Calculated properties

amorphous 54Al$_{2}$O$_{3}$·46La$_{2}$O$_{3}$ by r2SCAN with HSE06's shift (remark: a learned potential made the glass) -> computed Tauc gap 5.672 eV, refractive index at 633 nm 1.873
amorphous 84.4HfO$_{2}$·11.6Ta$_{2}$O$_{5}$·4Al$_{2}$O$_{3}$ by r2SCAN with HSE06's shift (remark: a learned potential made the glass) -> computed Tauc gap 4.870 eV, refractive index at 633 nm 2.085
amorphous 43.2B$_{2}$O$_{3}$·17.8P$_{2}$O$_{5}$·30.5ZrO$_{2}$·8.5Li$_{2}$O by r2SCAN with HSE06's shift (remark: a learned potential made the glass) -> computed Tauc gap 6.042 eV, refractive index at 633 nm 1.651
amorphous 20.5Y$_{2}$O$_{3}$·39.8HfO$_{2}$·39.8SiO$_{2}$ by r2SCAN with HSE06's shift (remark: a learned potential made the glass) -> computed Tauc gap 5.903 eV, refractive index at 633 nm 1.853
amorphous Hf55Al17Ti15Sr13 oxide by r2SCAN with HSE06's shift (remark: a learned potential made the glass) -> computed Tauc gap 4.528 eV, refractive index at 633 nm 2.024
a-Ge$_{35}$Sb$_{21}$Te$_{13}$S$_{31}$ by r2SCAN with HSE06's shift (remark: a learned potential made the glass; this method failed a lab check: Tauc gap, between like materials) -> computed Tauc gap 0.537 eV
a-Ge$_{50}$Se$_{50}$ by r2SCAN with HSE06's shift (remark: a learned potential made the glass; this method failed a lab check: Tauc gap, between like materials) -> computed Tauc gap 0.841 eV
amorphous 50.9Ta$_{2}$O$_{5}$·21.6Al$_{2}$O$_{3}$·27.6HfO$_{2}$ by r2SCAN with HSE06's shift (remark: a learned potential made the glass) -> computed Tauc gap 4.824 eV, refractive index at 633 nm 1.979
amorphous Sb52Ge14S25Te9 by r2SCAN with HSE06's shift (remark: a learned potential made the glass; this method failed a lab check: Tauc gap, between like materials) -> computed Tauc gap 0.412 eV
amorphous Si57Al43 oxynitride with 10% N by r2SCAN with HSE06's shift (remark: a learned potential made the glass) -> computed Tauc gap 6.093 eV, refractive index at 633 nm 1.615
amorphous 77.1SiO$_{2}$·10.4GeO$_{2}$·4.2Al$_{2}$O$_{3}$·8.3ZnO by r2SCAN with HSE06's shift (remark: a learned potential made the glass) -> computed Tauc gap 5.798 eV, refractive index at 633 nm 1.495
amorphous Al60Ti40 oxide by r2SCAN with HSE06's shift (remark: a learned potential made the glass) -> computed Tauc gap 4.205 eV, refractive index at 633 nm 2.001
a-La$_{0.59}$Hf$_{0.41}$O$_{1.077}$N$_{0.419}$ by r2SCAN with HSE06's shift (remark: a learned potential made the glass) -> computed Tauc gap 3.492 eV, refractive index at 633 nm 2.278
a-In$_{8}$Ge$_{26}$Te$_{35}$Se$_{31}$ by r2SCAN with HSE06's shift (remark: a learned potential made the glass; this method failed a lab check: Tauc gap, between like materials) -> computed Tauc gap 0.864 eV
amorphous 55.8HfO$_{2}$·16.3Al$_{2}$O$_{3}$·27.9SiO$_{2}$ by r2SCAN with HSE06's shift (remark: a learned potential made the glass) -> computed Tauc gap 5.784 eV, refractive index at 633 nm 1.851
a-Si$_{0.77}$Mg$_{0.23}$O$_{0.83}$N$_{0.626}$ by r2SCAN with HSE06's shift (remark: a learned potential made the glass) -> computed Tauc gap 5.280 eV, refractive index at 633 nm 1.772
amorphous 47ZrO$_{2}$·20.5Al$_{2}$O$_{3}$·32.5TiO$_{2}$ by r2SCAN with HSE06's shift (remark: a learned potential made the glass) -> computed Tauc gap 4.229 eV, refractive index at 633 nm 2.117
amorphous 52Al$_{2}$O$_{3}$·25Nb$_{2}$O$_{5}$·23Ta$_{2}$O$_{5}$ by r2SCAN with HSE06's shift (remark: a learned potential made the glass) -> computed Tauc gap 4.354 eV, refractive index at 633 nm 1.940
amorphous 66.1Ta$_{2}$O$_{5}$·12.5Bi$_{2}$O$_{3}$·21.4TiO$_{2}$ by r2SCAN with HSE06's shift (remark: a learned potential made the glass) -> computed Tauc gap 4.343 eV, refractive index at 633 nm 2.172
amorphous 61Al$_{2}$O$_{3}$·39Nb$_{2}$O$_{5}$ by r2SCAN with HSE06's shift (remark: a learned potential made the glass) -> computed Tauc gap 4.261 eV, refractive index at 633 nm 1.932
amorphous 90SiO$_{2}$·10ZrO$_{2}$ by r2SCAN with HSE06's shift (remark: a learned potential made the glass) -> computed Tauc gap 5.880 eV, refractive index at 633 nm 1.516
amorphous 61.3Al$_{2}$O$_{3}$·38.7MgO by r2SCAN with HSE06's shift (remark: a learned potential made the glass) -> computed Tauc gap 5.186 eV, refractive index at 633 nm 1.666
a-Zr$_{0.5}$Hf$_{0.35}$Al$_{0.15}$O$_{1.497}$N$_{0.285}$ by r2SCAN with HSE06's shift (remark: a learned potential made the glass) -> computed Tauc gap 3.840 eV, refractive index at 633 nm 2.234
amorphous Ge20Sb20Sn13S47 by r2SCAN with HSE06's shift (remark: a learned potential made the glass; this method failed a lab check: Tauc gap, between like materials) -> computed Tauc gap 0.945 eV
amorphous Ge31Se52Te17 by r2SCAN with HSE06's shift (remark: a learned potential made the glass; this method failed a lab check: Tauc gap, between like materials) -> computed Tauc gap 1.199 eV
amorphous 56.2HfO$_{2}$·35.7SiO$_{2}$·8.1La$_{2}$O$_{3}$ by r2SCAN with HSE06's shift (remark: a learned potential made the glass) -> computed Tauc gap 5.842 eV, refractive index at 633 nm 1.889
amorphous Hf55Zr45 oxide by r2SCAN with HSE06's shift (remark: a learned potential made the glass) -> computed Tauc gap 5.240 eV, refractive index at 633 nm 2.126
amorphous Hf50Al18Si18Zr14 oxynitride with 44% N by r2SCAN with HSE06's shift (remark: a learned potential made the glass) -> computed Tauc gap 3.601 eV, refractive index at 633 nm 2.277
a-As$_{31}$Te$_{29}$Se$_{40}$ by r2SCAN with HSE06's shift (remark: a learned potential made the glass; this method failed a lab check: Tauc gap, between like materials) -> computed Tauc gap 1.071 eV
a-Al$_{0.75}$Si$_{0.25}$O$_{1.243}$N$_{0.255}$ by r2SCAN with HSE06's shift (remark: a learned potential made the glass) -> computed Tauc gap 5.159 eV, refractive index at 633 nm 1.718
a-Ge$_{27}$Se$_{14}$S$_{59}$ by r2SCAN with HSE06's shift (remark: a learned potential made the glass; this method failed a lab check: Tauc gap, between like materials) -> computed Tauc gap 2.168 eV
amorphous Si80P20 oxide by r2SCAN with HSE06's shift (remark: a learned potential made the glass) -> computed Tauc gap 7.838 eV, refractive index at 633 nm 1.473